DFT (r2SCAN) gives Ge2SiN4 [Cc, monoclinic] an a-axis lattice constant of 6.719 Å, a lattice parameter b of 9.439 Å and a c lattice constant of 5.781 Å. DFT-LDA predicts that Sn_{P} (site 2 of 2) in ordered AlAs0.5P0.5 [P3m1, trigonal] (1 of 8 replaced) has an a-axis lattice constant of 3.929 Å, a c lattice constant of 13.03 Å, an average of the 4 shortest interatomic distances from the doping site of 2.583 Å and a relative change in mean atomic volume of 2.249 %. DFT (PBEsol) gives titanium monosilicide (TiSi) [Fm-3m, cubic] an a-axis lattice constant of 5.037 Å, a D_calc of 3.949 g/cc, an avg. NN distance rNN of 2.518 Å and a closest atom–atom distance of 2.518 Å. In the lab, TiSi (FeB type, Pnma) shows a density of 4.34 g/cm³. DFT (PBEsol) predicts that Pb_{Ti} in HfTiN [Cmmm, orthorhombic] (1 of 8 replaced) has an a-axis lattice constant of 7.151 Å, a lattice parameter b of 7.414 Å, a c lattice constant of 3.164 Å, an average of the 3 shortest interatomic distances from the doping site of 2.491 Å and a relative change in mean atomic volume of 3.417 %. r2SCAN+D3(BJ) predicts that Cl_{S} (site 1 of 3) in WMoS3Te [P3m1, trigonal] (1 of 12 replaced) has an a-axis lattice constant of 3.262 Å, a c lattice constant of 12.81 Å, an average of the 3 shortest interatomic distances from the doping site of 2.549 Å and a relative change in mean atomic volume of 0.761 %. DFT (r2SCAN) gives HfZrGe2O8 [I-4, tetragonal] an a-axis lattice constant of 4.863 Å and a c lattice constant of 10.56 Å. DFT (PBEsol) gives O substituting for N (next to 6 Ti) in Ti3InN4 [Pm-3m] (1 in 16) an a-axis lattice constant of 4.347 Å, an average of the 6 shortest interatomic distances from the doping site of 2.340 Å and a relative change in mean atomic volume of 0.690 %. DFT (r2SCAN) predicts that ordered InSe0.75S0.25 [Pm-3m, cubic] has an a-axis lattice constant of 5.815 Å, a D_calc of 6.149 g/cc, an avg. NN distance rNN of 2.908 Å and a mean bond length at the In site for 6-fold coordination of 2.908 Å. DFT (r2SCAN) predicts that Zr substituting for Ta in TiTaSi2 [R-3m] (14.3% Zr) has an a-axis lattice constant of 3.612 Å, a c lattice constant of 17.87 Å, an average of the 6 shortest interatomic distances from the doping site of 2.651 Å and a relative change in mean atomic volume of 1.008 %. DFT (PBE) gives S substituting for Te (site 3 of 4) in Cd5SeTe4 [Cm] (1 in 12) an a-axis lattice constant of 15.21 Å, a lattice parameter b of 4.592 Å, a c lattice constant of 11.23 Å, an average of the 4 shortest interatomic distances from the doping site of 2.613 Å and a relative change in mean atomic volume of -2.160 %. DFT (PBEsol) predicts that Si_{Al} (site 2 of 2) in ScGaAl2O6 [R3, rhombohedral] (1 of 8 replaced) has an a-axis lattice constant of 4.997 Å, a c lattice constant of 13.34 Å, an average of the 6 shortest interatomic distances from the doping site of 1.836 Å and a relative change in mean atomic volume of 0.281 %. DFT (PBEsol) gives MnCoGe2 [P6/mmm, hexagonal] an a-axis lattice constant of 4.961 Å, a c lattice constant of 7.821 Å, a D_calc of 7.743 g/cc, an avg. NN distance rNN of 2.420 Å and a mean bond length at the Co site for 10-fold coordination of 2.442 Å. DFT (r2SCAN) gives Hf2ZrC3 [P-3m1, trigonal] an a-axis lattice constant of 3.298 Å and a c lattice constant of 8.078 Å. DFT (PBE) predicts that Al7P3As4 [C2] has an a-axis lattice constant of 12.59 Å, a lattice parameter b of 5.634 Å and a c lattice constant of 8.907 Å. DFT (PBEsol) gives Sn substituting for Al in B2 CoAl [Pm-3m] (1 in 16) an a-axis lattice constant of 2.842 Å, an average of the 8 shortest interatomic distances from the doping site of 2.504 Å and a relative change in mean atomic volume of 2.083 %. rev-vdW-DF2 gives GeSb2Se4 [R3m, rhombohedral] an a-axis lattice constant of 4.023 Å, a c lattice constant of 39.02 Å, a D_calc of 5.756 g/cc, an avg. NN distance rNN of 2.792 Å and a mean interlayer distance of 13.01 Å.